First-principles data

Q: What does r2SCAN give for MgInGa3 (space group P21/c)?
A: The average net Bader charge per Mg atom is 1.55 e, the average net Bader charge per In atom is 0.14 e and the average net Bader charge per Ga atom is -0.57 e.

Q: What does r2SCAN+rVV10 give for ordered Rb0.5K0.5SnAs (space group P3m1)?
A: The formation energy is -0.50 eV per atom.